Calculated properties

HISS gives a vacant Si site (VSi) in hafnon (hafnium(IV) silicate) (M_tot = 2 μ_B at q = -2, M_tot = 1 μ_B at q = -3) (remark: one charge is never the lowest (negative U); the spin is unsure) a generalized coordinate change ΔQ, charge states -2/-3 of 4.64 amu^½ Å and a largest atom displacement on changing charge state, -2/-3 of 0.27 Å. r2SCAN-D4//ωB97X-D3(BJ) gives the process CoF(NH2)(g) + e⁻ → Co(NH2)(g) + F⁺(g) + 2e⁻ (remark: not checked against measurements; an electronic state is unsure) a reaction threshold energy from thermochemistry at 0 K of 23.03 eV. r2SCAN+rVV10 gives a short-circuited metal-insulator-metal stack (metal: Nb(110), insulator: wurtzite Al0.67Sc0.33N(0001)) (8-cation-layer monodomain film, minority cations ordered in zigzag chains, sharp interfaces, bcc Nb electrodes strained to the film lattice) (remark: not checked against measurements; the electrode is strained by up to 5.1%) an out-of-plane polarization at the film center normalized to the bulk value of 101 %. DFT-r2SCAN predicts that the coherent twin boundary through the cations on (111) in PbSe (Fm-3m) has an expansion normal to the fault plane of 0.155 Å. ωB97X-D3(BJ) gives gaseous COBr (name: bromooxocarbon) a d(C–O) of 1.139 Å, a d(C–Br) of 2.110 Å and a θ_Br-C-O of 129 °. DFT-PBEsol gives interstitial O at the (101) twin boundary in C54 TiSi2 (one impurity atom per 0.80 nm², a being the shortest cell edge and c the longest) (remark: not checked against measurements) a segregation energy of the most favorable segregation site, with respect to an interstitial site in bulk TiSi2 (negative for binding) of -0.37 eV. ωB97X-D3(BJ) gives the gas-phase reaction HfCp2Cl2 + cyclo[OSiH2OSiH2OSiH2] → Hf(OSiH2OSiH2OSiH2Cl)Cp2Cl (second reactant: a molecular model of a siloxane ring of three Si; surface modeled: silica) a r_Hf–Cl (broken bond, product geometry) of 4.34 Å, a residual Hf···Cl Mayer bond order in the product after cleavage of that bond of 0.00, a Hf-O distance in the product (new bond) of 1.97 Å, a BO_Mayer(Hf–O) of the new bond in the product of 0.95, a Si-Cl distance in the product (new bond) of 2.06 Å and a BO_Mayer(Si–Cl) of the new bond in the product of 1.09. rev-vdW-DF2 gives Ga in place of one Pt atom 1.0 Å below the Si-terminated PtSi(011) surface (axes b < a < c, Ga relaxes off the site) a Ga height above the topmost atoms of the clean surface of 0.11 Å, an off-site displacement of Ga of 1.25 Å, a distance between Ga and the closest Si atom of 2.63 Å, a distance between Ga and the closest Pt atom of 2.64 Å, a Ga Bader charge of 0.44 e and a Δr_max (host atoms) of 0.39 Å. DFT-HSE06 predicts that Mg incorporated on the Hf sublattice (MgHf) in monoclinic hafnium dioxide (M_tot = 0 μ_B at q = 0, M_tot = 1 μ_B at q = -1) (remark: one charge is never the lowest (negative U); the carrier changes its orbital on the way; one vibration describes it poorly; from an extrapolated curve; such barriers missed their lab check, and real ones can be far lower) has a classical electron trapping barrier from configuration-coordinate potential energy curves, defect charge 0 before capture of 0.00 eV and a Marcus-theory energy barrier to electron capture, initial charge 0 of 0.04 eV. optB88-vdW//r2SCAN+rVV10 gives the reaction TaCl5 → TaCl4* + Cl* at a full inhibitor layer of aniline (bound by aniline → C6H6N* + ½ H2; 5.4 per nm²), less one molecule per cell, on bare Cu(111) slab (supercell area of 1.48 nm²) (remark: not checked against measurements) an energy change of reaction from isolated reactants to adsorbed products of 1.69 eV. RPBE gives substitutional Co (CoRu) in hexagonal elemental ruthenium (Ru) (P6_3/mmc) (remark: it's magnetic in only some functionals) an on-site magnetic moment of the Co point defect, component along the net moment of the supercell of 0.00 μ_B. DFT-PBEsol predicts that a single Al adatom on monolayer h-BN (unreacted with the surface) (remark: the same calculation in r2SCAN+rVV10 missed its lab check) has an adatom binding energy E_b, free-atom reference (positive = bound) of 0.36 eV. PBEsol on r2SCAN+rVV10 geometries gives Sc in place of Al paired with a vacancy of N at the 180° domain wall on (10-10) in wurtzite AlN (the zigzag inversion boundary IDB*, charge +1, defect at (0.333, 0.667, 0) and (-0.333, 0.333, 0) of the non-polar parent's cell, one defect per 185 Å² of wall, wall moving held flat) (remark: not checked against measurements; the path didn't fully converge; uncorrected for its images' field, which can attract the wall) an overall DW propagation barrier across the defect site (easier direction) of 5.922 eV and an overall DW propagation barrier across the defect site (harder direction) of 5.929 eV. r2SCAN+rVV10 with HSE06 band edges + a hydrogenic model with r2SCAN's band mass predicts that Zn on In's site in zinc-blende InAs (F-43m) (in the growth that favours it most, with chemical potentials relative to the elements of -0.2 eV for Zn and -0.52 eV for In) (remark: not checked against measurements) has an energy of formation for net charge 0 with the electron chemical potential at the VBM of 0.58 eV. DFT-r2SCAN predicts that an O atom (bonded to 3 In and 1 Ga; 2.99 Å from the defect) at interstitial H (charge -1; as a hydroxyl; nearest metals In at 2.5 Å, In at 2.6 Å, In at 2.7 Å, Zn at 2.8 Å and In at 2.8 Å) in amorphous mixed oxide of indium, gallium and zinc in the atomic proportions 3:1:1 (remark: not checked against measurements; a learned potential made the glass; metals trap two of the electrons, and in HSE06 such forms are almost never as stable as charge +1; includes a lasting rearrangement of the glass; without the cell's charged background, about 0.2 eV higher per unit of positive charge; with the core hole its sign may differ) has an O 1s BE shift (initial state only) vs. mean O BE of the defect-free film of 0.01 eV and a ΔE_B(O 1s, initial state) with respect to the same site in the defect-free cell of -0.27 eV. transition-state theory on rev-vdW-DF2//r2SCAN+rVV10 (no better than guessing on published processes) predicts that the initial uptake of MoO2Cl2 after the inhibitor 3-hexyne (100 Pa; a full layer wherever it stays) on bare W(110) surface relative to amorphous HfO2 with 6.7 OH nm⁻² (P_prec = 10 Pa) (remark: this method missed its lab check on sticking probabilities; first steps on ideal surfaces, not a film's selectivity; one patch of a glass that a learned potential made; this approach missed its lab check on selectivity; uptake on W(110) is rough) has a base-10 logarithm of the uptake rate on W(110) relative to HfO2 at 250 °C of -6.7, a base-10 logarithm of the uptake rate on W(110) relative to HfO2 at 400 °C of -6.1 and a base-10 logarithm of the uptake rate on W(110) relative to HfO2 at 550 °C of -5.5. DFT-r2SCAN gives the off-center O_Ni defect in cubic nickel monoaluminide (NiAl) (Pm-3m) (CsCl structure, 108-atom host supercell) (remark: not checked against measurements) a site preference energy (by which it's more stable than O off-centre on a vacant Al site, with the chemical potentials of the host's elements equally far below the pure elements') of 2.43 eV and a site preference energy (by which it's more stable than interstitial O, with the chemical potentials of the host's elements equally far below the pure elements') of 1.11 eV. optB88-vdW//rev-vdW-DF2 predicts that the surface reaction SiF* + H* → HF* + Si* on the Rh(111) surface (remark: the same calculation in rev-vdW-DF2 missed its lab check) has an energy barrier measured from the isolated adsorbed reactants of 2.32 eV. DFT-PBEsol gives amorphous Mo72N18O10 (melt-quenched) (remark: a learned potential made the glass) a shortest O–O nearest-neighbor distance of 2.38 Å, a shortest O–N nearest-neighbor distance of 2.46 Å, a shortest O–Mo nearest-neighbor distance of 1.94 Å, a shortest N–N nearest-neighbor distance of 2.39 Å, a shortest N–Mo nearest-neighbor distance of 1.94 Å and a shortest Mo–Mo nearest-neighbor distance of 2.40 Å. r2SCAN+rVV10 gives Mo(C6H6)2 adsorbed on a full inhibitor layer of acetylacetone (enol) (bound by Hacac → C5H7O2* + ½ H2; 3.4 per nm²), less one molecule per cell, on pristine TiN(100) (supercell area of 1.78 nm²) (remark: its electronic state is in doubt) a closest H···H contact between the adsorbed molecule and the inhibitor layer of 2.24 Å, a z(Mo, precursor) − z(top heavy atom, undisturbed layer) of 3.4 Å and a Q_Bader(adsorbate) of 0.00 e. r2SCAN-D4//PBE0-D3(BJ) gives gaseous Fe(dmap)3 (dmap: 1-dimethylamino-2-propoxo) an energy of the quartet relative to the sextet of 50.2 kJ/mol. RPBE on rescaled rev-vdW-DF2 geometries predicts that the Co/Si-terminated CoSi2(110) slab with Sn substituted for one of its top-layer Si atoms (remark: the same calculation in rev-vdW-DF2 missed its lab check on pure metals) has an energy change on replacing one silicon atom with tin (source: solid α-tin, sink: solid silicon) of 0.03 eV and an impurity segregation energy, E(this site) − E(same site type 3.8 Å deep) of -1.68 eV. DFT-r2SCAN predicts that an In atom (with a share of the trapped electrons; neighbours O at 2.13, 2.17, 2.29 and 2.42 Å; nearest metal Zn at 2.65 Å; 2.53 Å from the defect) at interstitial H (charge -1; as a hydroxyl; nearest metals In at 2.5 Å, Zn at 2.6 Å, In at 2.7 Å, In at 2.9 Å and In at 2.9 Å) in amorphous ternary oxide containing indium and zinc in a mole ratio of 2 to 1 (remark: not checked against measurements; a learned potential made the glass; it may ionize in a larger cell; metals trap two of the electrons, and in HSE06 such forms are almost never as stable as charge +1; includes a lasting rearrangement of the glass; without the cell's charged background, about 0.2 eV higher per unit of positive charge; with the core hole its sign may differ) has an In 1s BE shift (initial state only) vs. mean In BE of the defect-free film of 0.39 eV and a ΔE_B(In 1s, initial state) with respect to the same site in the defect-free cell of -0.03 eV. r2SCAN molecular dynamics predicts that the recoil ejection of O from the surface of W(110), with half a layer of O in threefold hollows (2×1) (kick along the outward normal to the O atom, which has 3 O-W bonds to the surface and is outermost, 1.13 nm² cell at 0 K, one trajectory after a recoil of 7.778 eV) has an outward normal displacement of O at t = 5.77 fs of 0.54 Å, an outward normal displacement of O at t = 12.93 fs of 1.06 Å, an outward normal displacement of O at t = 23.18 fs of 1.58 Å, an outward normal displacement of O at t = 34.59 fs of 2.02 Å and an outward normal displacement of O at t = 51.92 fs of 2.53 Å.